Calculated properties

At the DFT-r2SCAN level, Cu4TiTe3S (Cm, #8) shows a hole effective mass (harmonic mean over directions) of 0.664 m_0, a maximum phonon frequency at Γ (simulation cell) of 389.9 cm⁻¹ and an enthalpy of mixing ΔH_mix from the I-42m end members Cu4TiS4 and Cu4TiTe4 of 16.35 meV per atom.

At the DFT-r2SCAN level, Cd8S6TeSe (Pm, #6) shows a hole effective mass (harmonic mean over directions) of 0.391 m_0.